Relaxed structures from a DFT study of these cases:
- interstitial O in VSi2 (P6222)
- off-center O on V's site in VSi2 (P6222)
- off-center O on Si's site in VSi2 (P6222)

They can include metastable forms and reference structures, such as a clean host or a free molecule. Learned potentials proposed many of the starting structures, and made any amorphous part.

A periodic cell (OSi162V81), relaxed in r2SCAN:
244
Lattice="13.5865 0 0 -6.7932 11.7662 0 0 0 18.989" pbc="T T T"
Si 0.816 0.647 0.82
Si -3.08 11.119 0.82
V 3.393 1.918 1.039
V -5.658 9.848 1.039
Si 10.153 0.641 1.057
Si 5.694 0.687 1.076
V 7.933 1.968 1.055
V 12.426 1.972 1.068
Si 1.151 3.254 1.06
Si 5.701 3.293 1.051
Si 10.207 3.292 1.057
Si -1.16 4.565 1.053
Si 3.369 4.554 1.054
Si 7.901 4.568 1.053
V -3.397 5.894 1.055
V 1.133 5.872 1.055
V 5.661 5.883 1.051
Si -1.105 7.201 1.053
Si 3.422 7.198 1.053
Si 7.953 7.212 1.054
Si -3.415 8.512 1.06
Si 1.115 8.475 1.057
Si 5.621 8.473 1.051
V -1.104 9.794 1.068
V 3.389 9.798 1.055
Si 1.169 11.125 1.057
Si 5.628 11.079 1.076
O 2.264 0 1.469
V 11.309 0.005 3.175
Si 0 1.271 3.172
Si 4.544 1.266 3.197
Si 9.055 1.28 3.17
Si 2.257 2.66 3.189
Si 6.795 2.651 3.17
Si 11.316 2.652 3.18
V -0.008 3.928 3.167
V 4.532 3.923 3.16
V 9.056 3.927 3.166
Si -2.265 5.203 3.164
Si 2.264 5.196 3.165
Si 6.792 5.207 3.165
Si 0.001 6.563 3.164
Si 4.53 6.56 3.165
Si 9.058 6.57 3.165
V -2.257 7.838 3.167
V 2.266 7.839 3.166
V 6.79 7.843 3.16
Si -4.522 9.106 3.189
Si 0.006 9.114 3.18
Si 4.527 9.115 3.17
Si -2.265 10.495 3.172
Si 2.267 10.486 3.17
Si 6.778 10.5 3.197
V 0.013 11.762 3.175
V 2.264 0 3.401
Si 7.953 0.641 5.283
Si 12.469 0.646 5.285
V 1.146 1.942 5.293
V 5.678 1.961 5.288
V 10.189 1.962 5.281
Si -1.158 3.284 5.282
Si 3.38 3.283 5.286
Si 7.904 3.287 5.278
Si 1.16 4.557 5.278
Si 5.69 4.56 5.277
Si 10.217 4.563 5.277
V -1.132 5.883 5.277
V 3.395 5.878 5.275
V 7.927 5.888 5.275
Si -3.425 7.209 5.278
Si 1.105 7.203 5.277
Si 5.632 7.206 5.277
Si -1.107 8.482 5.282
Si 3.418 8.479 5.278
Si 7.942 8.483 5.286
V -3.411 9.824 5.293
V 1.133 9.804 5.281
V 5.644 9.805 5.288
Si -1.147 11.12 5.285
Si 3.369 11.126 5.283
Si 3.463 0.65 5.354
Si -5.728 11.116 5.354
Si 1.105 0.648 7.415
Si 5.641 0.637 7.394
Si 10.163 0.64 7.39
V 3.4 1.97 7.408
V 7.926 1.963 7.388
V 12.45 1.963 7.395
Si 1.158 3.286 7.391
Si 5.69 3.287 7.39
Si 10.216 3.286 7.387
Si -1.157 4.562 7.386
Si 3.372 4.563 7.389
Si 7.901 4.564 7.386
V -3.396 5.885 7.386
V 1.132 5.881 7.386
V 5.661 5.883 7.387
Si -1.107 7.204 7.386
Si 3.421 7.203 7.386
Si 7.95 7.203 7.389
Si -3.422 8.48 7.391
Si 1.106 8.48 7.387
Si 5.632 8.479 7.39
V -1.128 9.803 7.395
V 3.396 9.803 7.388
V 7.922 9.797 7.408
Si -3.37 11.118 7.415
Si 1.159 11.126 7.39
Si 5.681 11.129 7.394
V 2.264 0 9.507
V 6.796 -0.001 9.499
V 11.319 0.001 9.499
Si -0.006 1.28 9.503
Si 4.533 1.276 9.501
Si 9.057 1.279 9.497
Si 2.263 2.649 9.502
Si 6.795 2.646 9.497
Si 11.319 2.648 9.496
V -0.001 3.924 9.496
V 4.529 3.922 9.497
V 9.057 3.923 9.496
Si -2.265 5.2 9.495
Si 2.264 5.201 9.496
Si 6.793 5.199 9.495
Si 0.001 6.566 9.495
Si 4.529 6.567 9.495
Si 9.058 6.565 9.496
V -2.263 7.842 9.496
V 2.265 7.843 9.496
V 6.793 7.844 9.497
Si -4.527 9.118 9.502
Si 0.004 9.118 9.496
Si 4.527 9.121 9.497
Si -2.259 10.486 9.503
Si 2.265 10.488 9.497
Si 6.789 10.49 9.501
Si 3.425 0.64 11.602
Si 7.953 0.639 11.604
Si 12.477 0.641 11.602
V 1.132 1.962 11.602
V 5.663 1.963 11.603
V 10.189 1.962 11.604
Si -1.16 3.286 11.603
Si 3.372 3.287 11.603
Si 7.9 3.285 11.604
Si 1.158 4.563 11.602
Si 5.688 4.562 11.603
Si 10.215 4.562 11.603
V -1.132 5.883 11.603
V 3.397 5.883 11.603
V 7.925 5.883 11.603
Si -3.422 7.204 11.602
Si 1.107 7.204 11.603
Si 5.634 7.204 11.603
Si -1.105 8.48 11.603
Si 3.422 8.481 11.604
Si 7.95 8.479 11.603
V -3.396 9.804 11.602
V 1.133 9.804 11.604
V 5.659 9.803 11.603
Si -5.689 11.126 11.602
Si -1.155 11.125 11.602
Si 3.369 11.127 11.604
Si 1.101 0.64 13.699
Si 5.644 0.637 13.7
Si 10.161 0.64 13.71
V 3.399 1.961 13.703
V 7.927 1.962 13.711
V 12.45 1.963 13.708
Si 1.154 3.285 13.706
Si 5.69 3.285 13.71
Si 10.214 3.285 13.712
Si -1.16 4.563 13.711
Si 3.37 4.561 13.712
Si 7.9 4.562 13.712
V -3.396 5.884 13.712
V 1.132 5.882 13.712
V 5.661 5.883 13.712
Si -1.104 7.204 13.711
Si 3.422 7.204 13.712
Si 7.952 7.205 13.712
Si -3.419 8.481 13.706
Si 1.108 8.481 13.712
Si 5.632 8.481 13.71
V -1.128 9.803 13.708
V 3.395 9.804 13.711
V 7.923 9.805 13.703
Si -3.365 11.126 13.699
Si 1.161 11.126 13.71
Si 5.678 11.129 13.7
V 2.264 0 15.78
V 6.8 0.005 15.812
Si -0.008 1.27 15.804
Si 4.554 1.289 15.792
Si 9.061 1.279 15.82
Si 11.319 2.646 15.818
Si 2.27 2.651 15.798
Si 6.801 2.652 15.819
V 0 3.921 15.815
V 4.533 3.925 15.817
V 9.059 3.925 15.822
Si -2.264 5.2 15.821
Si 2.264 5.2 15.822
Si 6.795 5.203 15.822
Si -0.001 6.567 15.821
Si 4.527 6.563 15.822
Si 9.059 6.567 15.822
V -2.264 7.845 15.815
V 2.263 7.841 15.822
V 6.789 7.841 15.817
Si -4.534 9.115 15.798
Si 0.003 9.12 15.818
Si 4.521 9.114 15.819
Si -2.257 10.496 15.804
Si 2.261 10.487 15.82
Si 6.768 10.478 15.792
V 4.522 11.761 15.812
Si 3.419 0.685 17.836
Si -5.683 11.081 17.836
Si 7.958 0.643 17.931
Si 12.449 0.643 17.917
V 1.127 1.976 17.88
V 5.672 1.965 17.921
V 10.191 1.963 17.933
Si -1.165 3.291 17.925
Si 3.371 3.289 17.927
Si 7.903 3.287 17.931
Si 1.155 4.558 17.933
Si 5.687 4.561 17.931
Si 10.216 4.565 17.933
V -1.132 5.883 17.932
V 3.395 5.874 17.935
V 7.927 5.892 17.935
Si -3.42 7.208 17.933
Si 1.106 7.201 17.933
Si 5.635 7.206 17.931
Si -1.099 8.475 17.925
Si 3.42 8.479 17.931
Si 7.951 8.477 17.927
V -3.391 9.79 17.88
V 1.131 9.804 17.933
V 5.65 9.802 17.921
Si -1.126 11.123 17.917
Si 3.364 11.123 17.931
